{"compound": "rhombohedral Na₄Ce₃MnS₈ (sodium cerium manganese sulfide)", "space_group": "R3̄m", "method": "HSE06", "calculated energy gap [eV]": 1.14}